Computed values

According to optB88-vdW//rev-vdW-DF2, Ir(111) with adsorbed CH3CH2C(O)CHCHCHCH (remark: the same calculation in rev-vdW-DF2 missed its lab check) has a formation energy (against CH4(g), H2O(g) and H2(g)) of 5.40 eV.